crystal; space group; theory; result
BaCaO6Zr2; P4/mmm; GW (G₀W₀@HSE06); calculated smallest direct gap 5.440 eV
Zn4Te2SSe; Cm; hybrid DFT (HSE06); "calculated smallest direct gap 1.922 eV; hole mass (harmonic mean over directions) 0.370 m_e"